Computed values

LAK run on Sr3Hf2S7 in I4/mmm finished: mean electron effective mass = 0.29 electron masses
OFR2 run on CrTi2NbN4 in Cm, ↑↑↓ spin order (remark: doubtful: it includes the strain energy of another functional's geometry) finished: energy relative to the parallel start = 40.83 meV per Cr atom
LAK run on Sr2YFeO6 in Fm-3m finished: formation energy = -2.75 eV per atom
PET-MAD-S 1.6 (machine-learned potential) run on Rb2CaMgSb2 in Ima2 finished: shear modulus (Hill average) = 12.68 GPa, Young's modulus (Hill average) = 31.53 GPa, highest zone-centre vibration of the computed cell = 252.8 cm⁻¹, energy relative to the P-4m2 order = 3.298 meV/atom, Poisson's ratio (Hill average) = 0.243, longitudinal speed of sound in a polycrystal = 3.243 km/s
PBEsol+D3(BJ) run on Cu3InSe6 in Cmmm finished: density of states within about 0.2 eV of the Fermi level = 0.696 states/eV per atom
PBEsol run on MnCoZn2 in P4/mmm finished: lattice constant a = 3.616 Å, lattice constant c = 3.740 Å, density = 8.306 g/cm³, mean distance to the nearest neighbour = 2.557 Å
SOGGA11 run on Co3Cu2In in C2/m finished: net magnetic moment = 0.67 μB per atom
DSH run on pentaerythritol (C5H12O4) finished: calculated band gap = 9.51 eV
r2SCAN run on stannite-type Cu2HgSnTe4, ε_[001] = +2.4%, uniaxial finished: calculated band gap = 0.00 eV
HSE06+D3(BJ) run on C3H5N3O8 in Cmc21, at 2 GPa (remark: doubtful) finished: hole mass (harmonic mean over directions) = 4.266 m_e
SevenNet-l3i5 (machine-learned potential) run on RuNiCu5Al in Pmm2 (remark: without LO-TO splitting) finished: highest zone-center phonon frequency = 320 cm⁻¹
HSE06 run on Mn2IrN in P-6m2 finished: calculated band gap = 0.00 eV
LDA run on Pd2AgCu2In in P-6m2 finished: density of states within about 0.2 eV of the Fermi level = 0.350 states/eV per atom
r²SCAN+SOC run on In4CuO7 in C2/m finished: calculated band gap = 0.00 eV
PBEsol run on CsHfCl3 in P6_3/mmc finished: volume = 27.3 Å³ per atom
SevenNet-l3i5 (machine-learned potential) run on Cd2AlO4 in I4/mmm finished: shear modulus (Hill average) = 49.30 GPa, Young's modulus (Hill average) = 133.6 GPa, elastic constant C11 = 197.1 GPa, elastic constant C12 = 108.8 GPa, elastic constant C13 = 138.6 GPa, elastic constant C33 = 246.8 GPa